formula; case; theory; mean Ce charge state from Bader partitioning, positive for electron loss [e]; mean Hf charge state from Bader partitioning, positive for electron loss [e]; mean Zr charge state from Bader partitioning, positive for electron loss [e]; mean O charge state from Bader partitioning, positive for electron loss [e]
antipolar orthorhombic (Pbca) Hf0.5Zr0.5O2 with Ce on 9.38% of the cation sites; stress-free, one quasi-random Zr15Hf14Ce3O64 cell; r²SCAN+rVV10; 2.41; 2.73; 2.69; -1.34
monoclinic Hf0.5Zr0.5O2 (P21/c) alloyed with Ce at 6.25% of the metal sites; fully relaxed Hf15Zr15Ce2O64 supercell, one special quasi-random structure; r²SCAN+rVV10; 2.41; 2.72; 2.68; -1.34
Ce-doped antipolar orthorhombic Pbca Hf0.5Zr0.5O2 with 25% of the cation sites occupied by Ce; fully relaxed Hf12Zr12Ce8O64 supercell, one special quasi-random structure; r²SCAN+rVV10; 2.41; 2.73; 2.69; -1.32
Ce-doped antipolar orthorhombic Pbca Hf0.5Zr0.5O2 with 6.25% of the cation sites occupied by Ce; ε_xx = ε_yy = 0% referred to the polar phase's (001) plane, this phase's own lowest-energy orientation, one SQS realization, Hf15Zr15Ce2O64; r²SCAN+rVV10; 2.41; 2.73; 2.69; -1.35